DFT results

Q: What does r²SCAN+rVV10 give for a ferroelectric o-phase (Pca21) Hf$_{0.5}$Zr$_{0.5}$O$_2$ (001) layer between two grounded W (110) contacts (8 cation planes thick, ordered alloy, bcc W strained to fit the film, abrupt single-domain model, polarization counted from cubic fluorite, with Sc in place of all the outermost cations and 1/2 O removed for each outermost cation at its top interface, polarized away from the top interface, planes counted from the interface that the polarization points away from) (remark: not checked against measurements)?
A: The out-of-plane polar cation–anion displacement δ$_z$ in cation plane 2 is 0.30 angstrom, the out-of-plane polar cation–anion displacement δ$_z$ in cation plane 3 is 0.27 angstrom, the out-of-plane polar cation–anion displacement δ$_z$ in cation plane 4 is 0.28 angstrom, the out-of-plane polar cation–anion displacement δ$_z$ in cation plane 5 is 0.28 angstrom, the out-of-plane polar cation–anion displacement δ$_z$ in cation plane 6 is 0.28 angstrom and the out-of-plane polar cation–anion displacement δ$_z$ in cation plane 7 is 0.28 angstrom.